DFT results

silicon-doped HfO$_2$ in the polar Pca2_1 phase, Si on 6.25% of cation sites ((111) film at +2% biaxial strain, one quasi-random Hf30Si2O64 cell, uniform polarization reversal with the polar and spacer layers swapping roles) was studied in DFT (LDA) (remark: the same calculation in r2SCAN+rVV10 missed its lab check; the polar phase is strongly distorted; another path to the same state is lower; real films switch at far lower fields), where its intrinsic coercive field from the path's steepest slope (forward) equals 11.4 MV/cm and its intrinsic coercive field from the path's steepest slope (backward) equals 16.3 MV/cm. A $\mathrm{Na_{Ga}}$ center in wurtzite gallium nitride (charge +1, spin 3/2, about C3v symmetry, nucleus: Ga with 4 N at 1.91 to 1.96 Å, 3.35 Å from the atom with the most spin, mean of 3 alike) was studied in r2SCAN on HSE06 geometries, where its quadrupole coupling eQVzz/h of ⁶⁹Ga equals -10.0 MHz and its net spin on the atom (in its Voronoi cell) equals -0.003 electrons. Within CCSD(T)//ωB97X-D3(BJ), the gas-phase dissociative electron attachment e⁻ + SiH3I → SiH3⁻ + I (remark: not checked against measurements) is found to have a thermochemical threshold energy at 0 K of 1.69 eV. the Y–Sn pair (neutral atoms, isolated) (lowest electronic state found, relative to the separate atoms) was studied in scalar-relativistic MP2 (remark: not checked against measurements), where its interaction energy (0.4 Å apart) equals 5426.6 eV, its interaction energy (0.45 Å apart) equals 3851.4 eV, its interaction energy (0.5 Å apart) equals 2831.7 eV, its interaction energy (0.6 Å apart) equals 1638.4 eV, its interaction energy (0.7 Å apart) equals 981.0 eV and its interaction energy (0.8 Å apart) equals 587.3 eV. N$_2$ on Ir(111) was studied in optB88-vdW//rev-vdW-DF2 (remark: the same calculation in rev-vdW-DF2 missed its lab check), where its adsorption energy (negative if bound) equals -0.60 eV and its formation energy (against NH3(g) and H2(g)) equals 0.95 eV. gaseous CFClBrI (name: bromochlorofluoroiodomethane) was studied in ωB97M-V//ωB97X-D3(BJ), where its I 5p share of the orbital emptied by vertical ionization equals 83 %, its Br 4p share of the orbital emptied by vertical ionization equals 14 % and its root-mean-square radius of the orbital emptied by vertical ionization equals 1.9 Å. monolayer GaSe-type AlS on a polar monolayer of α-In2Se3 (2×2 on √3×√3 cells, rotated by 30°, the polar layer strained to fit, the polar layer's dipole towards GaSe-type AlS, which lies on its fourfold side) was studied in optB86b-vdW (remark: not checked against measurements), where its valence band maximum relative to the vacuum above equals -5.320 eV and its conduction band minimum relative to the vacuum above equals -4.539 eV. An O atom (of a hydroxyl; neighbours Ga at 1.88 Å (which has 4 O), Ga at 2.08 Å (5 O); H at 0.977 Å; 0.98 Å from the defect) at interstitial H (charge +1; as a hydroxyl; nearest metals Ga at 2.4 Å, Ga at 2.5 Å, Ga at 2.5 Å, Ga at 2.7 Å and Ga at 2.8 Å) in amorphous Ga2O3 was studied in HSE06 ΔSCF on r2SCAN geometries (remark: a learned potential made the glass; without the cell's charged background, about 0.2 eV higher per unit of positive charge), where its core-level O 1s binding-energy shift (relative to its element's mean in the defect-free film) equals 0.89 eV. Within harmonic transition-state theory on optB88-vdW//rev-vdW-DF2, the AlH(CH$_3$)$_2$I* + ScI$_2$* → Al(CH$_3$)$_2$I* + ScHI$_2$* step on the (111) surface of Al$_3$Sc with mixed Al/Sc termination (remark: the same calculation in rev-vdW-DF2 missed its lab check on barriers; the barrier may be too low, as DFT didn't follow the whole path; a lower minimum lies just before the saddle) is found to have a log10 of the forward rate constant in s⁻¹ (200 °C, per site at unit coverages) of 13.0, a log10 of the forward rate constant in s⁻¹ (300 °C, per site at unit coverages) of 13.1 and a log10 of the forward rate constant in s⁻¹ (400 °C, per site at unit coverages) of 13.1. titanium disilicide (TiSi$_2$) [Fddd, orthorhombic] (C54 structure, axes b < a < c, in biaxial tension in (100), equal strains in the plane, free along its normal) was studied in DFT (r2SCAN), where its strain normal to the plane (at 0.8% biaxial strain) equals -0.1 %, its strain normal to the plane (at 2% biaxial strain) equals -0.3 %, its strain normal to the plane (at 4% biaxial strain) equals -0.5 %, its strain normal to the plane (at 6% biaxial strain) equals -0.7 % and its strain normal to the plane (at 8% biaxial strain) equals -1.1 %. Within ωB97M-V//PBE0-D3(BJ), the gas-phase reaction GaMe2(OPh) → GaMe2 + OPh (remark: not checked against measurements) is found to have a bond dissociation enthalpy at 298 K of 339.2 kJ/mol, a Gibbs energy of reaction at 298 K and 1 bar of 288 kJ/mol, a Gibbs energy of reaction at 500 K and 1 bar of 251 kJ/mol and a Gibbs energy of reaction at 700 K and 1 bar of 213 kJ/mol. Within DFT (PBEsol), polar orthorhombic (Pca21) Hf$_{0.5}$Zr$_{0.5}$O$_2$ with Zn on 3.12% of the cation sites and compensating vacancies on 1.56% of the O sites ((001) film at +2% biaxial strain, one quasi-random Zr16Hf15ZnO63 cell, single domain, axis 1 the long one and 3 along the polarization as counted from fluorite) (remark: not checked against measurements) is found to have a piezoelectric constant e33 of -1.89 C/m², a piezoelectric constant e31 of -2.72 C/m², a piezoelectric constant e32 of -1.88 C/m², a piezoelectric constant e15 of -0.50 C/m² and a piezoelectric constant e24 of 0.52 C/m². Zn diffusing by the vacancy mechanism in pentatitanium trisilicide (Ti$_5$Si$_3$) [P6$_3$/mcm, hexagonal] (on Ti's site, paired with a vacancy of Ti, rich limits set by the pure elements or spontaneous vacancies, ignoring other compounds) was studied in RPBE on r2SCAN geometries (remark: the same calculation in r2SCAN missed its lab check; diffusion in real samples may be far faster), where its activation energy of diffusion with equilibrium vacancies (Ti-rich) equals 4.76 eV and its activation energy of diffusion with equilibrium vacancies (Si-rich) equals 3.56 eV. Ru on Mo's site in 2H-MoTe2 [P63/mmc] was studied in DD-RSH-CAM, where its emission width at 300 K (electron capture at charge +1) equals 0.17 eV. Within r2SCAN ΔSCF on HSE06 geometries, a Si atom (bonded to 3 Si at 2.36 to 2.38 Å and 1 Ge at 2.38 Å; 2.6 Å from the defect's centre; 3.2 Å into the Si0.75Ge0.25 from the interface) at interstitial H (charge -1; 3.4 Å into the Si0.75Ge0.25 from the interface) in a stack of SiO2 on Si0.75Ge0.25(001) strained to Si (remark: atoms' shifts narrowly missed their lab check; one small model of the interface; the alloy is an ordered stand-in; the frozen core made Si's shifts 12% too large in test molecules) is found to have a core-level Si 2p binding-energy shift (relative to the mean line inside the Si0.75Ge0.25 without the defect) of -0.37 eV. wurtzite-type Al$_{0.75}$Sc$_{0.25}$N containing Zr at 6.25% of cation sites and charge-balancing cation vacancies at 2.08% of cation sites ((0001) film at +3% biaxial strain, one quasi-random Al32Sc12Zr3N48 cell, single domain) was studied in DFT (LDA) (remark: not checked against measurements), where its piezoelectric constant e31 equals -0.77 C/m², its piezoelectric constant e15 equals -0.07 C/m² and its piezoelectric constant e31,f of a clamped film equals -5.19 C/m². A Zn atom (bonded to 4 O; 2.93 Å from the defect) at an O vacancy (charge +2; the missing O was bonded to 3 In; nearest metals In at 2.1 Å, In at 2.3 Å, In at 2.9 Å, Zn at 2.9 Å and Zn at 3.1 Å) in amorphous In-Zn-O with In:Zn = 1:5 was studied in DFT (r2SCAN) (remark: such values missed their lab check; a learned potential made the glass; includes a lasting rearrangement of the glass), where its quadrupole coupling C_Q of ⁶⁷Zn equals -21.3 MHz and its field-gradient asymmetry η equals 0.78. Within LAK on r2SCAN geometries, an In atom (bonded to 4 O; 3.74 Å from the defect) at an O vacancy holding one H (charge -1; as H on metal; the missing O was bonded to 1 Ga and 3 Zn; nearest metals Ga at 1.7 Å, Zn at 1.8 Å, Zn at 2.1 Å, Ga at 3.7 Å and In at 3.7 Å) in low-density amorphous InGaZnO$_4$ (4.75 g/cm³) (remark: such values missed their lab check, which had only other elements; a learned potential made the glass; it may ionize in a larger cell; metals trap two of the electrons, and in HSE06 such forms are almost never as stable as charge +1) is found to have a quadrupole coupling C_Q of ¹¹⁵In of -178 MHz. Within r2SCAN+rVV10, SiF2 adsorbed on bare Co(0001) (coverage 1.19 per nm², intact) (remark: a lower site may have been missed) is found to have a deformation energy of the surface of 0.02 eV, a deformation energy of the adsorbate of 0.00 eV, an interaction energy of the deformed adsorbate and surface of -2.72 eV, a nonlocal dispersion term of the adsorption energy of -0.25 eV, a zero-point energy change on adsorption of 0.05 eV and a highest harmonic wavenumber of the adsorbate of 872 cm-1. Within hybrid DFT (HSE06), a $\mathrm{Au_{i}}$ center in zinc-blende Ge$_{0.5}$Si$_{0.5}$ (remark: a lower state may be missing; a less sure level; this method missed its lab check on levels) is found to have a zero phonon line (hole capture at charge 0) of 0.76 eV. V$_2$GaC [P6$_3$/mmc, hexagonal] (r2SCAN structure) was studied in r2SCAN + Boltzmann transport with a constant mean free path (remark: not checked against measurements), where its transverse orbital magnetoresistance Δρ/ρ (averaged over three axes, with field times mean free path at 100 T nm) equals 0.95 %, its transverse orbital magnetoresistance Δρ/ρ (averaged over three axes, with field times mean free path at 1000 T nm) equals 24 %, its longitudinal orbital magnetoresistance Δρ/ρ (averaged over three axes, with field times mean free path at 100 T nm) equals 0.46 % and its longitudinal orbital magnetoresistance Δρ/ρ (averaged over three axes, with field times mean free path at 1000 T nm) equals 12 %. V_O near the a-HfO$_2$/a-InGaZn$_4$O$_7$ interface (5.4 Å into the amorphous HfO2 from interface 1, at a site bonded to 3 Hf) was studied in hybrid DFT (HSE06) (remark: one site in one model; this method missed its lab check), where its isotropic Hf-177 hyperfine coupling of the atom with the most spin (charge state +1) equals 140.8 MHz. Within B2GP-PLYP-D3(BJ)//ωB97X-D3(BJ), the gas-phase dissociative electron attachment e⁻ + IrCl → Ir⁻ + Cl (remark: not checked against measurements; includes a large, rough spin-orbit shift) is found to have a thermochemical threshold energy at 0 K of 1.96 eV. Within transition-state theory on optB88-vdW//r2SCAN+rVV10, the reaction TiCl4 → TiCl3* + Cl* at a full inhibitor layer of acetic acid (bound by AcOH → C2H3O2* + ½ H2; 7.6 per nm²) on clean Ru(0001) (1.57 nm² cell, gas at 10 Pa) (remark: not checked against measurements; the adsorbed precursor is ionized, so this holds only at about one per cell; the inhibitors move aside, over an unknown barrier; the product can fall back, so it assumes a further step that takes 1 s; with estimated vibrations) is found to have a log10 of the net rate per site in s⁻¹, ignoring competing reactions (150 °C) of -21.0, a log10 of the net rate per site in s⁻¹, ignoring competing reactions (250 °C) of -19.4 and a log10 of the net rate per site in s⁻¹, ignoring competing reactions (350 °C) of -18.3. A surface Al atom (bonded to 6 Ni and 4 Al, and to Ni of the adsorbate; level with the adsorbate-free surface's top heavy atom; one of 2 alike) beside intact adsorbed Ni(CO)4 on clean NiAl(110) surface (coverage 1.08 per nm²) was studied in RPBE ΔSCF on r2SCAN+rVV10 geometries (remark: its lab check passed, but had no case like this; partly dissociated, with a bond stretched by over 18%; its calibration, in a metal, may not carry over; at best metastable, as a reacted form is lower), where its core-level Al 2p3/2 binding energy (from the Fermi level, calibrated to one measured line) equals 72.66 eV. Within DFT (r2SCAN), an O atom (bonded to 4 In; 2.27 Å from the defect) at an O vacancy holding two H (charge +2; as one H on metal and a hydroxyl; the missing O was bonded to 4 In and 1 Zn; nearest metals Zn at 2.0 Å, In at 2.3 Å, In at 2.6 Å, In at 2.7 Å and In at 2.8 Å) in amorphous In-Zn oxide (In:Zn = 5:1) (remark: such values missed their lab check; a learned potential made the glass) is found to have a quadrupole coupling C_Q of ¹⁷O of -1.81 MHz and a field-gradient asymmetry η of 0.71. Within DFT (r2SCAN), a Zn atom (bonded to 3 O; 2.61 Å from the defect) at interstitial H (charge -1; as a hydroxyl; nearest metals In at 2.6 Å, Zn at 2.6 Å, In at 2.7 Å, Zn at 2.7 Å and In at 2.8 Å) in a-InGaZnO (In:Ga:Zn = 5:1:6) (remark: such values missed their lab check; a learned potential made the glass; the structure isn't a minimum in HSE06; it may ionize in a larger cell; metals trap two of the electrons, and in HSE06 such forms are almost never as stable as charge +1) is found to have a quadrupole coupling C_Q of ⁶⁷Zn of 52.7 MHz and a field-gradient asymmetry η of 0.19. The reaction SiCl2(g) + H* → SiHCl2* (insertion in a surface bond) at a surface Si atom at a step's edge on stepped H-terminated 4H-SiC(000$\bar{1}$) surface with bilayer-high steps (2.62 nm² cell) was studied in ωB97M-V//r2SCAN+rVV10 with a CCSD(T) cluster correction (remark: not checked against measurements), where its activation barrier (from the adsorbed state) equals 1.01 eV, its transition-state energy (relative to the separated reactants) equals 0.40 eV and its reverse barrier equals 2.00 eV. CH$_3$CHOH* → CH$_2$CHOH* + H* on Cu(111) was studied in optB88-vdW//rev-vdW-DF2 (remark: not checked against measurements), where its reaction energy (each species adsorbed separately) equals 0.00 eV. the gas-phase reaction GaMe2(nPr) → GaHMe2 + propene was studied in ωB97M-V//PBE0-D3(BJ) (remark: this method missed its lab check), where its activation enthalpy at 298 K (one step) equals 137.9 kJ/mol, its Gibbs energy of activation at 298 K and 1 bar (one step) equals 145 kJ/mol, its Gibbs energy of activation at 500 K and 1 bar (one step) equals 147 kJ/mol and its Gibbs energy of activation at 700 K and 1 bar (one step) equals 149 kJ/mol. Within r2SCAN+rVV10, an O vacancy near the interface of amorphous SiO2 on monolayer MoS2 (2.7 Å into the amorphous SiO2 from interface 1, at a site bonded to 2 Si) (remark: one site in one model; one charge is only metastable; not converged with the cell's size; the same calculation in HSE06 missed its lab check) is found to have a transition level above valence band of monolayer MoS2 (+2/0) of -0.20 eV. Within rev-vdW-DF2, the band of the Si-Cl stretch of Cl bonded to Si (one mode per cell) at the reacting site before the step H(g) + Cl* → HCl(g) (at a surface Si atom) on Si(001)(2×1)-Cl (2.4 nm² cell) (remark: not checked against measurements) is found to have an infrared intensity (per cell, field normal to the surface) of 12 km/mol.